{"compound": "tetragonal Ni2MgNd2", "space_group": "P4/mbm", "method": "DFT-r2SCAN", "free-carrier plasma frequency [eV]": 3.23, "Fermi-surface rms average of vF [×10⁵ m/s]": 3.59, "electrical resistivity times electron MFP [×10⁻¹⁶ Ω m²]": 18.3, "minimum unscreened plasma frequency [eV]": 3.04, "max. plasma freq. [eV]": 3.56, "resistivity–mean free path product along the best axis [×10⁻¹⁶ Ω m²]": 14.3}
{"compound": "orthorhombic Ga5ZnCa6", "space_group": "Cmmm", "method": "DFT-r2SCAN", "free-carrier plasma frequency [eV]": 5.51, "Fermi-surface rms average of vF [×10⁵ m/s]": 7.89, "electrical resistivity times electron MFP [×10⁻¹⁶ Ω m²]": 13.5, "minimum unscreened plasma frequency [eV]": 4.82, "max. plasma freq. [eV]": 5.84, "resistivity–mean free path product along the best axis [×10⁻¹⁶ Ω m²]": 12.1}
{"compound": "MgNi2In", "space_group": "P63/mmc", "method": "DFT-r2SCAN", "free-carrier plasma frequency [eV]": 5.67, "Fermi-surface rms average of vF [×10⁵ m/s]": 5.49, "electrical resistivity times electron MFP [×10⁻¹⁶ Ω m²]": 8.86, "minimum unscreened plasma frequency [eV]": 5.18, "max. plasma freq. [eV]": 6.54, "resistivity–mean free path product along the best axis [×10⁻¹⁶ Ω m²]": 6.47}
{"compound": "monoclinic TiCe4O4Se4", "space_group": "C2/m", "method": "DFT-r2SCAN", "free-carrier plasma frequency [eV]": 0.46, "Fermi-surface rms average of vF [×10⁵ m/s]": 0.45, "electrical resistivity times electron MFP [×10⁻¹⁶ Ω m²]": 145, "minimum unscreened plasma frequency [eV]": 0.24, "max. plasma freq. [eV]": 0.67, "resistivity–mean free path product along the best axis [×10⁻¹⁶ Ω m²]": 90.4}
{"compound": "rhombohedral Mo9Rb2S11", "space_group": "R-3c", "method": "DFT-r2SCAN", "free-carrier plasma frequency [eV]": 1.27, "Fermi-surface rms average of vF [×10⁵ m/s]": 1.69, "electrical resistivity times electron MFP [×10⁻¹⁶ Ω m²]": 55.3, "minimum unscreened plasma frequency [eV]": 1.22, "max. plasma freq. [eV]": 1.37, "resistivity–mean free path product along the best axis [×10⁻¹⁶ Ω m²]": 47.6}
{"compound": "rhombohedral Bi3Mg3Ca", "space_group": "R-3", "method": "r²SCAN+rVV10", "free-carrier plasma frequency [eV]": 2.41, "Fermi-surface rms average of vF [×10⁵ m/s]": 3.69, "electrical resistivity times electron MFP [×10⁻¹⁶ Ω m²]": 34.0, "minimum unscreened plasma frequency [eV]": 2.23, "max. plasma freq. [eV]": 2.73, "resistivity–mean free path product along the best axis [×10⁻¹⁶ Ω m²]": 28.2}
{"compound": "hexagonal Ga2MnSc6", "space_group": "P-62m", "method": "DFT-r2SCAN", "free-carrier plasma frequency [eV]": 2.69, "Fermi-surface rms average of vF [×10⁵ m/s]": 3.14, "electrical resistivity times electron MFP [×10⁻¹⁶ Ω m²]": 24.2, "minimum unscreened plasma frequency [eV]": 1.09, "max. plasma freq. [eV]": 4.39, "resistivity–mean free path product along the best axis [×10⁻¹⁶ Ω m²]": 9.70}
{"compound": "tetragonal In8IrCa2", "space_group": "P4/mmm", "method": "DFT-r2SCAN", "free-carrier plasma frequency [eV]": 4.68, "Fermi-surface rms average of vF [×10⁵ m/s]": 7.36, "electrical resistivity times electron MFP [×10⁻¹⁶ Ω m²]": 17.6, "minimum unscreened plasma frequency [eV]": 3.78, "max. plasma freq. [eV]": 5.07, "resistivity–mean free path product along the best axis [×10⁻¹⁶ Ω m²]": 15.4}
{"compound": "Ba3Pt4Zn7", "space_group": "C2/m", "method": "DFT-r2SCAN", "free-carrier plasma frequency [eV]": 3.18, "Fermi-surface rms average of vF [×10⁵ m/s]": 4.60, "electrical resistivity times electron MFP [×10⁻¹⁶ Ω m²]": 24.5, "minimum unscreened plasma frequency [eV]": 2.09, "max. plasma freq. [eV]": 3.67, "resistivity–mean free path product along the best axis [×10⁻¹⁶ Ω m²]": 19.0}
{"compound": "Ti4W2Ge5", "space_group": "Ibam", "method": "DFT-r2SCAN", "free-carrier plasma frequency [eV]": 2.33, "Fermi-surface rms average of vF [×10⁵ m/s]": 2.65, "electrical resistivity times electron MFP [×10⁻¹⁶ Ω m²]": 25.8, "minimum unscreened plasma frequency [eV]": 1.81, "max. plasma freq. [eV]": 2.82, "resistivity–mean free path product along the best axis [×10⁻¹⁶ Ω m²]": 19.4}
{"compound": "orthorhombic Au3AgLa3", "space_group": "Imm2", "method": "DFT-r2SCAN", "free-carrier plasma frequency [eV]": 3.25, "Fermi-surface rms average of vF [×10⁵ m/s]": 4.02, "electrical resistivity times electron MFP [×10⁻¹⁶ Ω m²]": 20.3, "minimum unscreened plasma frequency [eV]": 2.41, "max. plasma freq. [eV]": 3.70, "resistivity–mean free path product along the best axis [×10⁻¹⁶ Ω m²]": 16.1}
{"compound": "monoclinic Cu2Pt2Ni5", "space_group": "C2/m", "method": "DFT-r2SCAN", "free-carrier plasma frequency [eV]": 4.94, "Fermi-surface rms average of vF [×10⁵ m/s]": 3.53, "electrical resistivity times electron MFP [×10⁻¹⁶ Ω m²]": 9.98, "minimum unscreened plasma frequency [eV]": 4.66, "max. plasma freq. [eV]": 5.11, "resistivity–mean free path product along the best axis [×10⁻¹⁶ Ω m²]": 9.30}
{"compound": "tetragonal PdIrTi2", "space_group": "P4/mmm", "method": "DFT-r2SCAN", "free-carrier plasma frequency [eV]": 4.66, "Fermi-surface rms average of vF [×10⁵ m/s]": 3.87, "electrical resistivity times electron MFP [×10⁻¹⁶ Ω m²]": 9.57, "minimum unscreened plasma frequency [eV]": 4.61, "max. plasma freq. [eV]": 4.78, "resistivity–mean free path product along the best axis [×10⁻¹⁶ Ω m²]": 9.17}
{"compound": "orthorhombic Pb3Pt2NiYbLa2", "space_group": "Amm2", "method": "DFT-r2SCAN", "free-carrier plasma frequency [eV]": 2.19, "Fermi-surface rms average of vF [×10⁵ m/s]": 2.23, "electrical resistivity times electron MFP [×10⁻¹⁶ Ω m²]": 28.9, "minimum unscreened plasma frequency [eV]": 1.53, "max. plasma freq. [eV]": 3.06, "resistivity–mean free path product along the best axis [×10⁻¹⁶ Ω m²]": 16.0}
{"compound": "Y6FeSe2", "space_group": "P-62m", "method": "DFT-r2SCAN", "free-carrier plasma frequency [eV]": 1.59, "Fermi-surface rms average of vF [×10⁵ m/s]": 1.97, "electrical resistivity times electron MFP [×10⁻¹⁶ Ω m²]": 46.1, "minimum unscreened plasma frequency [eV]": 1.13, "max. plasma freq. [eV]": 2.24, "resistivity–mean free path product along the best axis [×10⁻¹⁶ Ω m²]": 25.1}
{"compound": "cubic AuNi6Y12", "space_group": "Im-3", "method": "DFT-r2SCAN", "free-carrier plasma frequency [eV]": 1.40, "Fermi-surface rms average of vF [×10⁵ m/s]": 1.31, "electrical resistivity times electron MFP [×10⁻¹⁶ Ω m²]": 36.3, "current spin polarization [%]": -21}